According to r²SCAN ΔSCF on r²SCAN+rVV10 geometries, a surface Ti atom (bonded to 5 O and H; 0.9 Å below the adsorbate-free surface's top heavy atom) beside intact adsorbed trisilylamine on clean anatase TiO₂(101) (θ = 0.86 nm⁻²) (remark: its lab check passed, but had no case like this; its calibration, in a metal, may not carry over; at best metastable, as a reacted form is lower; less sure, as electrons probably drifted into a level that the hole pulls down; less sure for a transition metal in a compound) has a Ti 2p3/2 BE (vs. E_vac of the adsorbate-free surface, one-point calibration to experiment) of 463.24 eV.

According to r²SCAN ΔSCF on r²SCAN+rVV10 geometries, a surface Ti atom (bonded to 7 Si, and to O of the adsorbate; 0.1 Å below the adsorbate-free surface's top heavy atom; one of 2 alike) beside reacted SO2 (split into 2 × O (on Si and Ti) and S (on Si and Ti)) on clean C54-TiSi₂(001) (θ = 0.64 nm⁻²) (remark: its lab check passed, but had no case like this; the thin slab distorts; the surface is metastable, as it has a lower form; its calibration, in a metal, may not carry over; other products may be lower) has a Ti 2p3/2 binding energy (referenced to the Fermi level, calibrated to one measured line) of 453.84 eV.